Simulation summary

Task: estimate the HSE06 on r²SCAN geometries result for a Ga atom (bonded to 4 O at 1.82 to 1.86 Å) in amorphous oxide with a metal composition of In:Ga:Zn = 1:3:2 (quenched, defect-free, sample ID 1) (remark: such values missed their lab check; a learned potential made the glass).
Answer: C_Q (e²qQ/h) of ⁷¹Ga 11.7 MHz

Task: estimate the HSE06 on r²SCAN geometries result for a Ga atom (bonded to 4 O and 1 H; to 4 O without the defect; 1.88 Å from the defect) at interstitial H (charge -1; as H on metal; nearest metals In at 1.7 Å, Ga at 1.9 Å, Ga at 2.9 Å, In at 3.4 Å and In at 3.5 Å) in non-crystalline InGaZnO4 (remark: such values missed their lab check; a learned potential made the glass; usually not the lowest form at this charge).
Answer: C_Q (e²qQ/h) of ⁷¹Ga 21.4 MHz

Task: estimate the LAK on r²SCAN geometries result for a Ga atom (bonded to 4 O at 1.84 to 1.89 Å) in amorphous Ga2O3 (defect-free, quenched sample 4) (remark: such values missed their lab check; a learned potential made the glass).
Answer: C_Q (e²qQ/h) of ⁷¹Ga -8.8 MHz

Task: estimate the DFT (r2SCAN) result for a Ga atom (with a share of the trapped electrons; neighbours O at 1.84, 1.86 and 1.91 Å; nearest metal Zn at 2.57 Å; 1.65 Å from the defect) at an O vacancy (charge 0; the missing O was bonded to 2 Ga and 1 Zn; nearest metals Zn at 1.6 Å, Ga at 1.6 Å, Ga at 1.6 Å, Ga at 3.1 Å and Ga at 3.3 Å) in amorphous oxide with a metal composition of In:Ga:Zn = 1:2:1 (remark: such values missed their lab check; a learned potential made the glass).
Answer: C_Q (e²qQ/h) of ⁷¹Ga 17.1 MHz and quadrupolar asymmetry parameter ηQ 0.61

Task: estimate the HSE06 on r²SCAN geometries result for a Ga atom (bonded to 5 O; 3.18 Å from the defect) at an O vacancy holding two H (charge +2; as one H on metal and a hydroxyl; the missing O was bonded to 3 Ga; nearest metals Ga at 1.8 Å, Ga at 2.4 Å, Ga at 2.8 Å, Ga at 2.9 Å and Ga at 3.1 Å) in amorphous In-Ga-Zn oxide (In:Ga:Zn = 1:4:1) (remark: such values missed their lab check; a learned potential made the glass; the sign means little, as η is near 1).
Answer: C_Q (e²qQ/h) of ⁷¹Ga -6.3 MHz

Q: What does LAK on r²SCAN geometries give for a Ga atom (bonded to 4 O; 3.75 Å from the defect) at an O vacancy holding one H (charge -1; as H on metal; the missing O was bonded to 1 Ga and 3 Zn; nearest metals Ga at 1.5 Å, Zn at 1.7 Å, Zn at 1.8 Å, Zn at 2.0 Å and Ga at 3.3 Å) in Ga-Zn-O in the amorphous phase (Ga:Zn at. ratio 1:1) (remark: such values missed their lab check; a learned potential made the glass; metals trap two of the electrons, and in HSE06 such forms are almost never as stable as charge +1; the sign means little, as η is near 1)?
A: The C_Q (e²qQ/h) of ⁷¹Ga is 21.0 MHz.

Q: What does LAK on r²SCAN geometries give for a Ga atom (bonded to 5 O; to 4 O without the defect; 3.80 Å from the defect) at interstitial H (charge -1; as H on metal; nearest metals Ga at 1.7 Å, Ga at 1.8 Å, Ga at 3.2 Å, Ga at 3.3 Å and Ga at 3.6 Å) in Ga-Zn-O in the amorphous phase (Ga:Zn at. ratio 2:1) (remark: such values missed their lab check; a learned potential made the glass; usually not the lowest form at this charge; includes a lasting rearrangement of the glass)?
A: The C_Q (e²qQ/h) of ⁷¹Ga is 23.7 MHz.

Task: estimate the LAK on r²SCAN geometries result for a Ga atom (bonded to 4 O; to 5 O without the defect; 2.22 Å from the defect) at an O vacancy holding two H (charge +2; as one H on metal and a hydroxyl; the missing O was bonded to 3 Ga; nearest metals Ga at 1.8 Å, Ga at 1.9 Å, Ga at 2.2 Å, Ga at 3.4 Å and Ga at 3.7 Å) in Ga-Zn-O in the amorphous phase (Ga:Zn at. ratio 5:1) (remark: such values missed their lab check; a learned potential made the glass).
Answer: C_Q (e²qQ/h) of ⁷¹Ga 23.3 MHz

Q: What does r²SCAN with semicore states give for a Ga atom (bonded to 4 O at 1.83 to 1.87 Å) in In-Ga-O in the amorphous phase (In:Ga at. ratio 1:1) (quenched, defect-free, sample ID 4) (remark: such values missed their lab check; a learned potential made the glass)?
A: The C_Q (e²qQ/h) of ⁷¹Ga is 10.0 MHz.

Task: estimate the DFT (r2SCAN) result for a Ga atom (bonded to 4 O; 3.21 Å from the defect) at interstitial H (charge +1; as a hydroxyl; nearest metals Ga at 2.4 Å, Zn at 2.6 Å, Zn at 2.7 Å, Zn at 2.8 Å and Ga at 3.2 Å) in amorphous In-Ga-Zn oxide (In:Ga:Zn = 1:3:6) (remark: such values missed their lab check; a learned potential made the glass).
Answer: C_Q (e²qQ/h) of ⁷¹Ga 10.0 MHz and quadrupolar asymmetry parameter ηQ 0.73

Task: estimate the LAK on r²SCAN geometries result for a Ga atom (bonded to 4 O; 2.92 Å from the defect) at an O vacancy holding one H (charge +1; as H on metal; the missing O was bonded to 3 Ga; nearest metals Ga at 2.0 Å, Ga at 2.2 Å, Ga at 2.7 Å, Ga at 3.0 Å and Ga at 3.3 Å) in amorphous In-Ga oxide (In:Ga = 1:5) (remark: such values missed their lab check; a learned potential made the glass; includes a lasting rearrangement of the glass).
Answer: C_Q (e²qQ/h) of ⁷¹Ga 15.2 MHz

Task: estimate the LAK on r²SCAN geometries result for a Ga atom (bonded to 4 O; 3.83 Å from the defect) at interstitial H (charge +1; as a hydroxyl; nearest metals Zn at 2.3 Å, Zn at 2.6 Å, Zn at 2.6 Å, In at 2.7 Å and In at 2.8 Å) in amorphous In-Ga-Zn oxide (In:Ga:Zn = 1:1:2) (remark: such values missed their lab check; a learned potential made the glass).
Answer: C_Q (e²qQ/h) of ⁷¹Ga 13.5 MHz

Task: estimate the LAK on r²SCAN geometries result for a Ga atom (bonded to 4 O; 3.04 Å from the defect) at interstitial H (charge -1; as H on metal; nearest metals Ga at 1.8 Å, In at 2.0 Å, In at 2.7 Å, In at 3.0 Å and Ga at 3.0 Å) in amorphous In-Ga-Zn oxide (In:Ga:Zn = 2:2:1) (remark: such values missed their lab check; a learned potential made the glass; usually not the lowest form at this charge; the sign means little, as η is near 1).
Answer: C_Q (e²qQ/h) of ⁷¹Ga -13.9 MHz

Q: What does LAK on r²SCAN geometries give for a Ga atom (bonded to 5 O; 3.39 Å from the defect) at an O vacancy (charge 0; the missing O was bonded to 1 Ga and 3 Zn; nearest metals Zn at 1.5 Å, Ga at 1.6 Å, Zn at 2.2 Å, Zn at 2.6 Å and Zn at 2.8 Å) in amorphous In-Ga-Zn oxide (In:Ga:Zn = 1:1:4) (remark: such values missed their lab check; a learned potential made the glass; includes a lasting rearrangement of the glass)?
A: The C_Q (e²qQ/h) of ⁷¹Ga is -19.6 MHz.

Task: estimate the DFT (r2SCAN) result for a Ga atom (bonded to 4 O; 3.30 Å from the defect) at interstitial H (charge +1; as a hydroxyl; nearest metals Zn at 2.3 Å, In at 2.3 Å, Zn at 2.4 Å, Ga at 2.7 Å and Zn at 3.0 Å) in amorphous In-Ga-Zn oxide (In:Ga:Zn = 2:1:3) (remark: such values missed their lab check; a learned potential made the glass).
Answer: C_Q (e²qQ/h) of ⁷¹Ga 16.7 MHz and quadrupolar asymmetry parameter ηQ 0.38

Q: What does DFT (r2SCAN) give for a Ga atom (bonded to 5 O; 3.80 Å from the defect) at an O vacancy holding two H (charge +2; as one H on metal and a hydroxyl; the missing O was bonded to 2 Ga and 1 Zn; nearest metals Ga at 1.8 Å, Ga at 1.9 Å, Zn at 2.3 Å, Zn at 2.7 Å and Zn at 3.6 Å) in Ga-Zn-O in the amorphous phase (Ga:Zn at. ratio 1:2) (remark: such values missed their lab check; a learned potential made the glass)?
A: The C_Q (e²qQ/h) of ⁷¹Ga is 35.7 MHz and the quadrupolar asymmetry parameter ηQ is 0.79.